Within PBEsol, the band of the Si-O stretch of OH bonded to Mg and Si (one mode per cell) at the reacting site after the step Mg-O-H* + Hf(NMe2)4 → Mg-O-Hf(NMe2)3* + HNMe2 (earlier: MgCp2 binds at O-H and loses Cp as CpH, then H2O replaces the grafted group's Cp with OH, releasing CpH) on hydroxylated α-cristobalite SiO2(101) (single silanols, 4.9 OH/nm²) (slab model with a cell area of 1.6 nm²) (remark: the product may have lower forms) is found to have a mean length of the stretching bonds of 1.680 Å.